First-principles data

orthorhombic Na₂MoO₂F₄·H₂O in P2₁2₁2₁ / r2SCAN+rVV10 / average Na Bader charge: 0.91 e / average Mo Bader charge: 2.92 e / average O Bader charge: -0.99 e / average H Bader charge: 0.62 e / average F Bader charge: -0.75 e
KTbMo2O8 in Pbcn / r2SCAN meta-GGA / average K Bader charge: 0.90 e / average Tb Bader charge: 2.29 e / average Mo Bader charge: 2.75 e / average O Bader charge: -1.09 e
tetragonal NbSe₄ in P4/mcc / r2SCAN meta-GGA / average Nb Bader charge: 1.58 e / average Se Bader charge: -0.39 e
orthorhombic Y₄GaCBi in Cmcm / r2SCAN meta-GGA / average Y Bader charge: 1.62 e / average Ga Bader charge: -2.25 e / average C Bader charge: -2.31 e / average Bi Bader charge: -1.93 e